First-principles data

crystal	symmetry	system	method	remark	result
gallium mononitride	-	(Al_{Ga}–Fe_{Ga}) defect complex, charge 0, spin 5/2, about C1 symmetry, nucleus: Ga with 4 N at 1.94 to 1.95 Å, 3.2 Å from the atom with the most spin, mean of 2 alike	hybrid DFT (HSE06)	the sign means little, as η is near 1	e²qQ/h for ⁶⁹Ga 1.73 MHz; η 1
amorphous indium-gallium oxide (1:2 In:Ga)	-	Ga atom (bonded to 4 O; to 5 O without the defect; 2.27 Å from the defect) at an O vacancy (charge +2; the missing O was bonded to 1 In and 3 Ga; nearest metals Ga at 1.8 Å, Ga at 2.3 Å, In at 2.8 Å, Ga at 3.2 Å and Ga at 3.5 Å)	DFT (r2SCAN)	not checked against measurements; a learned potential made the glass; without the cell's charged background, about 0.2 eV higher per unit of positive charge; with the core hole its sign may differ	initial-state chemical shift of the Ga 1s binding energy from its mean in the defect-free film 0.40 eV; initial-state Ga 1s core-level binding energy shift relative to the same atom in the defect-free structure 0.09 eV
amorphous multicomponent oxide with In, Ga and Zn cations in a mole ratio of 1:3:6	-	O atom (bonded to 2 In and 2 Zn; 3.80 Å from the defect) at an O vacancy holding one H (charge -1; as H on metal; the missing O was bonded to 3 In and 1 Zn; nearest metals In at 2.1 Å, Zn at 2.3 Å, In at 2.4 Å, In at 2.4 Å and In at 3.1 Å)	DFT (r2SCAN)	not checked against measurements; a learned potential made the glass; it may ionize in a larger cell; metals trap two of the electrons, and in HSE06 such forms are almost never as stable as charge +1; without the cell's charged background, about 0.2 eV higher per unit of positive charge; with the core hole its sign may differ	initial-state chemical shift of the O 1s binding energy from its mean in the defect-free film 0.08 eV; initial-state O 1s core-level binding energy shift relative to the same atom in the defect-free structure -0.26 eV
reaction Rh(cod)(Cp)* + O* → Rh(cyclo[CCH2CH2CHCHCH2CH2CH])(Cp)* + OH* on Rh(100)	-	cod: 1,5-cyclooctadiene	harmonic transition-state theory on rev-vdW-DF2	this method missed its lab check on barriers	common logarithm of the rate constant of the forward reaction in s⁻¹ per site, at 200 °C and unit coverages -2.1; common logarithm of the rate constant of the forward reaction in s⁻¹ per site, at 300 °C and unit coverages 0.5; common logarithm of the rate constant of the forward reaction in s⁻¹ per site, at 400 °C and unit coverages 2.3
rutile germanium(IV) oxide	P42/mnm	W_{Ge}, net spin 1 μB at charge +1 and 2 μB at charge 0	DD-r2SCAN	such values missed their lab check	emission bandwidth at 0 K for hole capture by a center of charge 0 0.65 eV
monoclinic zirconium(IV) oxide	P21/c	(Ti_{Zr}–V_{O}) defect complex, charge 0, spin 1, on the O site with 3 Zr at a mean 2.09 Å, about C1 symmetry	DD-PBE0 on HSE06 geometries	-	net unpaired spin on all oxygen atoms combined 0.35 electrons; net unpaired spin on all titanium atoms combined 1.24 electrons; net unpaired spin on all zirconium atoms combined 0.40 electrons
unsupported 4-cation-layer slab model of the brookite TiO2 (111) surface	-	indexed on a 9.2 × 5.4 × 5.1 Å cell, with 7 H2O taken up on each face per 74 Å² cell	r2SCAN+rVV10	not checked against measurements	interlayer separation Δz between cation planes 1 and 2 (plane 1 at the surface, two-face average) 3.470 Å; interlayer separation Δz between cation planes 2 and 3 (plane 1 at the surface, two-face average) 3.450 Å
amorphous In-Ga-Zn oxide (In:Ga:Zn = 1:2:1)	-	O atom (bonded to 1 Ga and 3 Zn; 2.82 Å from the defect) at interstitial H (charge +1; as a hydroxyl; nearest metals In at 2.6 Å, Zn at 2.7 Å, In at 2.8 Å, Zn at 2.9 Å and In at 3.0 Å)	DFT (r2SCAN)	such values missed their lab check; a learned potential made the glass	C_Q (e²qQ/h) of ¹⁷O 2.07 MHz; quadrupole asymmetry parameter η 0.89
IrO2	P42/mnm	added W atom, having taken the site of one Ir, which it pushed off	DFT (r2SCAN)	-	Bader charge on W 2.70 e; local magnetic moment on W 0 Bohr magnetons; relaxation volume ΔV_rel 16.5 Å3; closest W-O contact 1.89 Å; closest W-Ir contact 2.40 Å
amorphous indium-zinc oxide (2:1 In:Zn)	-	Zn atom (bonded to 4 O; 3.77 Å from the defect) at an O vacancy holding one H (charge +1; as H on metal; the missing O was bonded to 4 In; nearest metals In at 2.1 Å, In at 2.2 Å, In at 2.4 Å, In at 2.8 Å and Zn at 3.7 Å)	HSE06 on r2SCAN geometries	such values missed their lab check; a learned potential made the glass; the structure isn't a minimum in HSE06	⁶⁷Zn quadrupole coupling constant (C_Q) 18.6 MHz
4H-carborundum	-	(N_{C}–V_{C}) defect complex, on the hexagonal site of C and the quasi-cubic site of C, net spin 0 μB at charge +1 and 1 μB at charge 0, in a metastable form at charge 0	hybrid DFT (HSE06)	-	(+/0) CTL above the VBM 2.21 eV; donor ionization energy (+/0) 0.93 eV
tausonite (strontium titanium trioxide)	-	As_{O}	DFT (r2SCAN)	-	Q_Bader(As), q = +7 2.67 e; Q_Bader(As), q = +6 2.07 e; Q_Bader(As), q = +5 1.70 e
missing O atom near the interface of amorphous ZrO2 with amorphous SiO2	-	1.2 Å into the amorphous ZrO2 from interface 1	hybrid DFT (HSE06)	one site in one model; the glass itself may hold the carrier; the defect moves or rebonds away from this site; a lower structure may be missing; this method missed its lab check	+2/0 CTL referenced to the VBM of amorphous ZrO2 4.40 eV
amorphous indium-zinc oxide (1:1 In:Zn)	-	O atom (bonded to 1 In and 3 Zn; 3.88 Å from the defect) at interstitial H (charge -1; as a hydroxyl; nearest metals Zn at 2.6 Å, Zn at 2.6 Å, In at 2.7 Å, In at 2.7 Å and Zn at 3.0 Å)	DFT (r2SCAN)	not checked against measurements; a learned potential made the glass; it may ionize in a larger cell; metals trap two of the electrons, and in HSE06 such forms are almost never as stable as charge +1; includes a lasting rearrangement of the glass; without the cell's charged background, about 0.2 eV higher per unit of positive charge; with the core hole its sign may differ	initial-state chemical shift of the O 1s binding energy from its mean in the defect-free film -0.21 eV; initial-state O 1s core-level binding energy shift relative to the same atom in the defect-free structure 0.02 eV
slab of Si(111) whose top-layer atoms are each capped with one H	-	etch step (*Si)3SiH + OH(g) → (*Si)3Si• + H2O(g) (OH• taking H), 1.15 nm² cell	rev-vdW-DF2//r2SCAN+rVV10	not checked against measurements	ΔE_rxn with reactants and products at infinite separation -1.92 eV; ΔE (separated reactants → adsorbed products) -2.07 eV; desorption energy of the gas-phase product 0.15 eV
pristine Cu(111)	-	Cd atom (in CH3Cd; bonded to C, and to 3 Cu of the surface) of reacted CdMe2 (split into CH3Cd (on Cu) and CH3 (on Cu)), coverage 1.14 per nm²	r2SCAN ΔSCF on r2SCAN+rVV10 geometries	its lab check passed, but had no case like this; its calibration, in a metal, may not carry over; other products may be lower	EB(Cd 3d5/2) (EF = 0, calibrated to one experimental line) 404.64 eV
Ge substituting for Cu at the coincidence interface of Al-terminated θ-CuAl2(001) with two sheets of graphene	-	most stable site, one solute atom per 1.08 nm², matched at 3:20 surface cells, rotated by 15°, graphene strained by 3.5% and -0.4%	r2SCAN+rVV10	an idealized interface, with no sites tried inside the graphene	smallest Ge-Al spacing around the Ge solute 2.60 Å; smallest Ge-Cu spacing around the Ge solute 2.66 Å; Voronoi polyhedral volume of the Ge solute atom 17.6 Å3
aqueous conversion of [Cu(H2PO4)3(H2O)2]⁻ (square pyramidal, doublet, ligand bound by 3 phosphoryl O, protonated at phosphoryl O ×6) to [Cu(H2PO4)3(H2O)3]⁻ (octahedral, doublet, ligand bound by 2 phosphoryl O and 1 phosphoryl OH, protonated at coordinated phosphoryl O and phosphoryl O ×5)	-	balanced by liquid water; ligand, in any protonation state: phosphate	LC-ωPBE-D3(BJ)/SMD//B3LYP-D4 with no outer waters	not checked against measurements	standard Gibbs free energy change at 25 °C 40.6 kJ mol⁻¹
amorphous Ga-Zn oxide (Ga:Zn = 5:1)	-	O atom (bonded to 3 Ga at 1.82 to 2.19 Å), defect-free, quenched sample 6	r2SCAN with semicore states	such values missed their lab check; a learned potential made the glass	C_Q (e²qQ/h) of ¹⁷O 3.95 MHz
a shorted capacitor of tetragonal (P4mm) PbZr0.5Ti0.5O3 (001) between Ir-ended IrAl(001) electrodes	-	17 cation planes thick, ending in (Zr,Ti)O2, ordered alloy, CsCl-type IrAl strained to fit the film, abrupt single-domain model	RPBE on r2SCAN+rVV10 geometries	the same calculation in r2SCAN+rVV10 missed its lab check; the electrode is strained by up to 5.7%; sensitive to the k-mesh; carriers spilled into the film in r2SCAN+rVV10, so barriers and fields reflect a pinned band edge, not the interface; includes any change in the interface's bonding	electron barrier change ΔΦn upon polarization switching (away from the electrode minus toward it) 1.22 eV
gas-phase ion-pair formation e⁻ + IrCp(PH3) → Ir(PH3)⁺ + Cp⁻ + e⁻	-	-	CCSD(T)//ωB97X-D3(BJ)	not checked against measurements	thermochemical threshold Eth(0 K) 8.94 eV
near-interface V_O–S defect in the o-Hf0.5Zr0.5O2(100)/a-SiO2 stack	-	0.7 Å into the orthorhombic Hf0.5Zr0.5O2 from interface 1	HISS	one site in one model; a metastable level in HSE06; includes a wider rearrangement of the stack; the same calculation in HSE06 missed its lab check	Et − EV (+4/+3, o-Hf0.5Zr0.5O2) 2.77 eV; Et − EV (+3/+2, o-Hf0.5Zr0.5O2) 1.87 eV
amorphous multicomponent oxide with In, Ga and Zn cations in a mole ratio of 3:2:1	-	O atom (of a hydroxyl; neighbours Ga at 1.99 Å (which has 5 O), In at 2.25 Å (6 O), In at 2.28 Å (6 O); H at 1.008 Å; 1.01 Å from the defect) at interstitial H (charge +1; as a hydroxyl; nearest metals In at 2.6 Å, In at 2.6 Å, Ga at 2.6 Å, Ga at 2.7 Å and In at 3.0 Å), 1 eV broadening, energy scale calibrated to ZnO's measured peak	r2SCAN with a full core hole	not checked against measurements; a learned potential made the glass	O K-edge XANES peak height (absolute cross section, peak 1 of 2) 0.82 Mb; absolute height of the 2nd of 2 peaks in the oxygen K-edge absorption spectrum 1.16 Mb
rhombohedral barium metatitanate	-	W_{Ba}	DFT (r2SCAN)	-	nearest-neighbour W–O distance, charge state +4 1.71 Å; distance of the W atom from the lattice site, charge +4 1.09 Å; nearest-neighbour W–O distance, charge state +3 1.72 Å; distance of the W atom from the lattice site, charge +3 1.01 Å; nearest-neighbour W–O distance, charge state +2 1.90 Å; distance of the W atom from the lattice site, charge +2 1.31 Å
HF adsorbed on Al/Ru-terminated RuAl(110)	-	-	r2SCAN+rVV10//rev-vdW-DF2	the same calculation in rev-vdW-DF2 missed its lab check; the slab's lower magnetic state isn't used	adsorption energy (negative values indicate binding) -0.34 eV
gallium monoarsenide	-	(Ga_{As}–H_{i}) defect complex, in its lowest form at each charge	hybrid DFT (HSE06)	the spin is unsure	(+1/0) charge transition level above the VBM at -1.5% hydrostatic volume change 0.186 eV; (+1/0) charge transition level above the VBM at +1.5% hydrostatic volume change 0.238 eV; ε(+1/0) − E_VBM at -2% (001) biaxial strain, lowest-energy orientation 0.112 eV; ε(+1/0) − E_VBM at +2% (001) biaxial strain, lowest-energy orientation 0.135 eV; thermodynamic transition level (+1/0) relative to the valence band maximum, uniaxial stress along [110] giving -1% strain, energetically preferred orientation 0.174 eV; thermodynamic transition level (+1/0) relative to the valence band maximum, uniaxial stress along [110] giving +1% strain, energetically preferred orientation 0.198 eV
NH3-assisted hydrolysis of the Si–N bond in the silicon nitride cluster model Si(NHSiH3)2(NH2)-NH2 in aqueous solution	-	3 further explicit waters, etchant at 1 mol/L, associative path	r2SCAN-D4/SMD//B3LYP-D4	this method missed its lab check; ωB97M-V's Si-N barriers are far below those from measured etch rates	maximum Gibbs energy rise from the reactants or any minimum to a later transition state at 25 °C 54.4 kJ mol⁻¹; log10 of the pseudo-first-order Eyring rate constant per bond in s⁻¹ at 25 °C and 1 mol/L etchant 3.3
P/N co-substituted TiO2 (α-PbO2 type, 16 f.u., 1 P replacing Ti and 1 N replacing O)	-	lowest arrangement found, stress-free	DFT-PBEsol	the same calculation in r2SCAN+rVV10 missed its lab check; the rutile cell is partly reconstructed; the rutile cell can't hold a distortion that may lower it; these methods wrongly put other TiO2 phases below rutile; the α-PbO2-type cell's phonons weren't tested	E_rel (rutile reference) 9.6 meV per formula unit
a shorted capacitor of polar (Pca21) ZrO2 (001) between W(110) electrodes	-	8 cation planes thick, bcc W strained to fit the film, abrupt single-domain model, polarization counted from cubic fluorite, with 1/2 F added for each outermost cation at its top interface, at the top electrode	r2SCAN+rVV10	this method missed its lab check; includes any change in the interface's bonding	electron barrier change ΔΦn upon polarization switching (away from the electrode minus toward it) -0.44 eV; λ_eff of the electrode/film interface -0.033 Å
six-coordinate site of α-AlF3(01-12)	-	reaction Al(N2H4)* + N2H4(g) → Al(N2H4)2* at a top Al atom (originally bonded to 6 F), 1.92 nm² cell	RPBE//r2SCAN+rVV10	not checked against measurements; a state may be metastable	reaction energy of the ligand uptake step 0.30 eV
amorphous Ta3N5	-	one He atom, at one cell's bottleneck, in a ring of 5 Ta and 5 N atoms, centred 1.91 Å from the nearest atom of the undisturbed glass, closest contact He to Ta 2.10 Å	PBE0-D3(BJ) on r2SCAN+rVV10 geometries	not checked against measurements; a learned potential made the glass; bonds of the glass change	Ea for permeation (highest transition state on the easiest route through the glass vs. the free gas) 1.50 eV; diffusion activation energy ED (maximum along the most favourable pathway through the glass, measured from the most stable site) 1.52 eV
entrance-channel complex of the gas-phase ReCl5 + SiHCl3 → Re(SiCl3)Cl4 + HCl silylation	-	triplet	ωB97M-V//ωB97X-D3(BJ)	not checked against measurements; strong spin-orbit coupling is left out	enthalpy minus the summed enthalpies of the isolated reactants, all at 298 K -11.3 kJ mol⁻¹